Computed values

Nd4Ni3O8 (I4/mmm) by r2SCAN+U and PBEsol+U -> static relative permittivity 25.7
CuS2O6F2 (P-1) by r2SCAN+rVV10 and HSE06 -> static relative permittivity 4.2
Be2ZnS3 (Fdd2, No. 43) by DFT (r2SCAN) -> static relative permittivity 7.8
BaTa2O6 (P-31m) by DFT (r2SCAN) -> static relative permittivity 15.4 [measured: BaTa2O6 (phase not stated): static permittivity 22 (film)]